Calculated properties

According to DFT-r2SCAN, BaLaAg10 in Pmmm has an interband part of Im ε(ω) at a photon energy of 0.5 eV of 84, an interband part of Im ε(ω) at a photon energy of 0.75 eV of 50, an interband part of Im ε(ω) at a photon energy of 1 eV of 25, an interband part of Im ε(ω) at a photon energy of 1.25 eV of 17, an interband part of Im ε(ω) at a photon energy of 1.5 eV of 12 and an interband part of Im ε(ω) at a photon energy of 2 eV of 9.3.